Simulation summary

monoclinic HfO2 [P21/c], S on O's site next to Zr on Hf's site, charge -1, spin 1/2, on the O site with 3 Hf at a mean 2.08 Å, about C1 symmetry, nucleus: S with 3 Hf at 2.37 to 3.06 Å, 1 Zr at 2.40 Å and 2 O at 2.68 to 2.70 Å, part of the defect, 2.4 Å from the atom with the most spin by DFT-HSE06 (remark: the isotropic part lacks core polarization) -> isotropic ³³S hyperfine constant -5.32 MHz, uniaxial hyperfine constant (A∥ − a)/2 of sulfur-33 0.33 MHz
ZnO (zinc oxide), S at the O position, charge +1, spin 1/2, about C1 symmetry, nucleus: S with 4 Zn at 2.26 to 2.28 Å, part of the defect and with the most spin by PBEsol on HSE06 geometries (remark: this charge is never the stable one; not fully relaxed; probably depends on the cell's size; sensitive to the k-mesh; the isotropic part lacks core polarization) -> isotropic ³³S hyperfine constant 2.88 MHz, uniaxial hyperfine constant (A∥ − a)/2 of sulfur-33 8.80 MHz
low quartz (silica), Ga at the Si position paired with S at the O position, charge 0, spin 1/2, about C1 symmetry, nucleus: S with 1 Si at 2.12 Å and 1 Ga at 2.34 Å, part of the defect and with the most spin by DD-PBE0 on HSE06 geometries (remark: the isotropic part lacks core polarization) -> isotropic ³³S hyperfine constant 27.0 MHz, uniaxial hyperfine constant (A∥ − a)/2 of sulfur-33 85.2 MHz